First-principles data

* tetragonal (P42/nmc) ZrO2 with Eu on 6.25% of the cation sites and compensating vacancies on 1.56% of the O sites, stress-free, one quasi-random Zr30Eu2O63 cell: r2SCAN+rVV10 effective coordination number of Eu 7.8, mean bond length of Eu 2.352 Å, effective coordination number of Zr 6.7, mean bond length of Zr 2.158 Å, effective coordination number of O 3.4, mean bond length of O 2.168 Å